Q: What does transition-state theory on RPBE with r²SCAN+rVV10's prefactor give for a single Cu adatom at a B-type step on Cu(111) with 50% Ta in the edge row, at every other site (remark: the same calculation in r2SCAN+rVV10 missed its lab check on barriers; the adatom is metastable, as it's lower once it enters or rearranges the surface; the added element's arrangement is assumed; the prefactor is assumed, and may be tenfold off)?
A: The interlayer mass-transport rate per path, exchange mechanism, downward, at 25 °C is 8.5e+10 s⁻¹.